Simulation summary

CCSD(T)//ωB97X-D3(BJ) run on ZrCl₄ + CH₃OH → Zr(CH₃O)Cl₃ + HCl (gas-phase protonolysis) (remark: the same calculation in ωB97M-V missed its lab check on activation energies; its basis overbinds saddles with such heavy atoms, so the barrier is probably too low) finished: enthalpic barrier at 298 K from infinitely separated reactants along the singlet reaction path = -2.9 kJ/mol
ωB97M-V//ωB97X-D3(BJ) run on gaseous WCp(CO)(NO), name: carbonyl(cyclopentadienyl)(nitrosyl)tungsten (remark: a ground state's spin is unsure) finished: ground-state spin multiplicity (2S + 1) = 1